Computed values

InGaZnO4 (IGZO) in P2/m, (Mg_Zn + V_Zn) complex, Ga and Zn ordered in rows, charge -1, spin 1/2, about C1 symmetry by DD-PBE0 on HSE06 geometries (remark: this charge is never the stable one) → net spin on all the Ga atoms -0.01 electrons, net spin on all the In atoms 0.00 electrons, net spin on all the Mg atoms 0.00 electrons, net spin on all the O atoms 1.01 electrons, net spin on all the Zn atoms 0.01 electrons
wurtzite gallium nitride, Ni_i, charge +2, spin 1, about C3v symmetry by PBEsol on HSE06 geometries → net spin on all the Ga atoms 0.09 electrons, net spin on all the N atoms 0.66 electrons, net spin on all the Ni atoms 1.25 electrons